isolated Si⁰–Zn⁰ atom pair, lowest-energy state found, zero impact parameter, as a function of c.m. collision energy / scalar-relativistic ωB97M-V (remark: not checked against measurements) / apsis of the collision at 1000 eV: 0.4665 Å / apsis of the collision at 3000 eV: 0.3116 Å